Crystal	Symmetry	Case	Functional	Remark	Result
double perovskite NaBa<sub>2</sub>IO<sub>6</sub>	-	conduction-band electrons	HSE06 with spin–orbit coupling	-	peak τ-scaled power factor σS²/τ at 300 K 2.9 ×10¹⁰ W/(m K² s); peak τ-scaled power factor σS²/τ at 600 K 7.8 ×10¹⁰ W/(m K² s); peak τ-scaled power factor σS²/τ at 900 K 14 ×10¹⁰ W/(m K² s)
Ba<sub>12</sub>Cl<sub>5</sub>F<sub>19</sub>	P-62m, hexagonal	-	r2SCAN	-	strongest IR peak position 190 cm-1; highest infrared intensity among the vibrational modes 1100 km/mol; ΣI_IR 7803 km/mol; maximum polar-mode LO frequency ω<sub>LO</sub> 350 cm-1
gallium trifluoride	Cmcm, orthorhombic	calculated at 600 K	r2SCAN	-	κ<sub>L</sub> along a in a single 100 nm grain 2.5 W/m-K; κ<sub>L</sub> along b in a single 100 nm grain 2.3 W/m-K; single-grain lattice thermal conductivity κ<sub>l</sub> (c axis, 100 nm grain) 3.1 W/m-K
M′-samarium orthotantalate	-	calculated at 600 K	r2SCAN	-	third- to second-order force ratio F<sub>3</sub>/F<sub>2</sub> in percent at classical thermal displacements 20; percentage share of four-phonon interactions in the scattering of heat-conducting phonons 8; wave-like tunneling share of κ<sub>L</sub> in percent 12
La<sub>3</sub>Ga<sub>3</sub>Al<sub>2</sub>SnO<sub>14</sub>	P321, trigonal	-	r2SCAN	without LO-TO splitting	maximum zone-center phonon frequency (no LO-TO splitting) 820 cm-1
YAsO<sub>3</sub>	R3m, rhombohedral	-	r2SCAN	signs depend on the cell's orientation	SHG tensor component d<sub>22</sub> 2.57 pm/V; SHG tensor component d<sub>33</sub> 2.57 pm/V; SHG tensor component d<sub>31</sub> -0.51 pm/V
HoScS3	Pnma	-	r2SCAN	-	mean polar LO phonon energy 40 meV
Mg2In2S5	P-3m1	-	HSE06	-	electronic contribution to the dielectric constant 5.12; real part of the refractive index 2.26; refractive index anisotropy (Δn) 0.024; electronic zero-frequency reflectivity R(0) 0.150; clamped-ion polarisability 27.7 Å³ per formula unit
BeAlB	F-43m, cubic	conduction-band electrons	r2SCAN with spin–orbit coupling	The undoped crystal's own electrons and holes change the coefficient by 10 μV/K or more up to 10¹⁹ per cm³ at 300 K, up to 10²⁰ at 600 K and up to 10²⁰ at 900 K, and the second set's often at heavier doping and lower temperature too. Those values, of which some even have their sign reversed, hang on the gap, and on giving electrons and holes the same relaxation time. r2SCAN can close a real gap. HSE06 gives these bands a gap of 0.24 eV	peak thermoelectric power factor per relaxation time at 900 K for a thermopower magnitude of 100 μV/K or more 29 ×10¹⁰ W/(m K² s)
Mg3In2S6	R3	electrons	HSE06 with spin–orbit coupling	-	300 K Seebeck coefficient when doped to 1e+18 carriers per cubic centimeter -331 μV K⁻¹; 300 K Seebeck coefficient when doped to 1e+19 carriers per cubic centimeter -150 μV K⁻¹; 300 K Seebeck coefficient when doped to 1e+20 carriers per cubic centimeter -41 μV K⁻¹
Cu2HgSiSe2S2	Fmm2	-	r2SCAN with spin–orbit coupling	The undoped crystal's own electrons and holes change the coefficient by 10 μV/K or more up to 10¹⁸ per cm³ at 600 K and up to 10¹⁹ at 900 K, and the second set's often at heavier doping and lower temperature too. Those values, of which some even have their sign reversed, hang on the gap, and on giving electrons and holes the same relaxation time. r2SCAN usually makes a gap too narrow. HSE06 gives these bands a gap of 1.30 eV	intrinsic Seebeck coefficient along the c axis at 300 K -584 μV K⁻¹; intrinsic Seebeck coefficient along the c axis at 600 K -273 μV K⁻¹; intrinsic Seebeck coefficient along the c axis at 900 K -169 μV K⁻¹
SrMg<sub>2</sub>Au	Cmcm, orthorhombic	-	r2SCAN	-	mean force-constant self-term for Sr 52 N/m; mean force-constant self-term for Mg 54 N/m; mean force-constant self-term for Au 61 N/m